DFT results

We ran SevenNet-l3i5 (machine-learned potential) on orthorhombic Na₂HOI [Pnma] and found that its E_f is -1.34 eV atom⁻¹.

We ran MACE-MPA-0 (machine-learned potential) on rhombohedral ordered InGa₀.₅Al₀.₅O₃ [R3] and found that its E_f is -2.11 eV atom⁻¹.

We ran TPSS on hexagonal HfMoN₂ [P-6m2] and found that its E_f is -0.91 eV atom⁻¹.

We ran PBE+D3(BJ) on hexagonal ordered Al₀.₂₅Ga₀.₇₅BNSb [P-6m2] and found that its E_f is 0.55 eV atom⁻¹.

We ran PBE+D3(BJ) on Sn4S3Se3Te2 [P3m1] and found that its E_f is -0.16 eV atom⁻¹.

Experimentally, HfO2 (phase not stated) has a formation enthalpy of -1113.7 kJ/mol. When HfO2 [C2/m] is calculated with DFT (PBE), the E_f is -3.57 eV atom⁻¹.

We ran DFT (PBE) on trigonal TaSiC₂ [P3m1] (remark: doubtful: it includes the strain energy of another functional's geometry) and found that its E_f is 0.03 eV atom⁻¹.

When a two-dimensional (2D) nanosheet of Cr₃Se₄ is calculated with PET-OMat-S (machine-learned potential), the E_f is -0.41 eV atom⁻¹.

We ran DFT (PBEsol) on trigonal NbSnTe₄ [P3m1] (remark: doubtful: it includes the strain energy of another functional's geometry) and found that its E_f is -0.19 eV atom⁻¹.

When orthorhombic BaFe₂Se₃ [Cmcm] is calculated with DFT-LDA, the E_f is -0.87 eV atom⁻¹.

When trigonal GaAlNP [P3m1] is calculated with PET-OMat-S (machine-learned potential), the E_f is -0.41 eV atom⁻¹.

We ran DFT (PBE) on tetragonal SrZrO₂Te [P4/mmm] and found that its E_f is -2.19 eV atom⁻¹.

When orthorhombic La₂CoO₄ [Cmce] (optimized starting from the Cmca phase) is calculated with DFT (PBEsol), the E_f is -2.73 eV atom⁻¹.

We ran DFT (PBE) on rhombohedral Mn₂ZrSnO₆ [R3] and found that its E_f is -2.05 eV atom⁻¹.

When trigonal BaCd₂CTe [P3m1] is calculated with vdW-DF-C09, the E_f is -0.01 eV atom⁻¹.

Experiment gives Al2Cu (I4/mcm) a formation enthalpy of -9.75 kcal/mol (298 K). When fluorite-type Al₂Cu is calculated with DFT (PBEsol), the E_f is -0.18 eV atom⁻¹.

When tetragonal BaPbTiO₄ [I4mm] is calculated with MACE-MPA-0 (machine-learned potential), the E_f is -2.59 eV atom⁻¹.

When orthorhombic ordered In₀.₅Ga₀.₅P₀.₇₅As₀.₂₅ [Pmm2] is calculated with revPBE+D3(BJ) (remark: doubtful: it includes the strain energy of another functional's geometry), the E_f is -0.23 eV atom⁻¹.

When rhombohedral Co₃NiCu [R3m] is calculated with RPBE (remark: doubtful: it includes the strain energy of another functional's geometry), the E_f is 0.09 eV atom⁻¹.

We ran DFT (PBEsol) on trigonal Au₂In₆Sn [P-3m1] (P3m1-type order, 33% pairs of dissimilar atoms) and found that its E_f is -0.14 eV atom⁻¹.

Measurements on FeTe2 (Pnnm) find a formation enthalpy of -0.249 eV/atom (298 K). When pyrite-type FeTe₂ [Pa-3] is calculated with rev-vdW-DF2, the E_f is -0.19 eV atom⁻¹.

When Al3B5N8 [Imm2] is calculated with rev-vdW-DF2, the E_f is -0.91 eV atom⁻¹.

We ran DFT (PBEsol) on cubic RuMnCoSi [F-43m] and found that its E_f is -0.41 eV atom⁻¹.

When Ga3Al2P5 [R3m] is calculated with r²SCAN+rVV10 (remark: doubtful: it includes the strain energy of another functional's geometry), the E_f is -0.59 eV atom⁻¹.

Measurements on TaC (Fm-3m) find a formation enthalpy of -144 kJ/mol. We ran DFT-LDA on TaC [P63/mmc] (started as NiAs type) and found that its E_f is -0.30 eV atom⁻¹.

When trigonal BiSbSe₂ [P3m1] is calculated with PBE+D3(BJ), the E_f is -0.30 eV atom⁻¹.

In experiments on ZnS (β, F-43m), the formation enthalpy is -203 kJ/mol. We ran DFT (PBE) on ZnS [P3m1] (remark: doubtful: it includes the strain energy of another functional's geometry) and found that its E_f is -0.81 eV atom⁻¹.

When rhombohedral AuInO₂ [R-3m] is calculated with PBEsol+D3(BJ) (remark: doubtful: it includes the strain energy of another functional's geometry), the E_f is -0.98 eV atom⁻¹.

When Li6SiWSe8 [P-42m] is calculated with DFT (PBE), the E_f is -0.84 eV atom⁻¹.

We ran PET-OMat-S (machine-learned potential) on orthorhombic ordered Sc₀.₇₅Al₀.₂₅N [Imm2] and found that its E_f is -1.66 eV atom⁻¹.

We ran SevenNet-0 (machine-learned potential) on tetragonal Th₂Al [I4/mcm] and found that its E_f is -0.24 eV atom⁻¹.

When Pb3ZrTi2O9 [Pm] is calculated with DFT (PBE) (remark: doubtful: it includes the strain energy of another functional's geometry), the E_f is -2.34 eV atom⁻¹.